r2SCAN+rVV10 run on CsRb2NpCl8 in No. 10 finished: saturation magnetization = 0.094 T, spin polarisation at the Fermi level = 65 %
r2SCAN meta-GGA run on La2Zn3In in No. 69 finished: saturation magnetization = 0.045 T, spin polarisation at the Fermi level = 15 %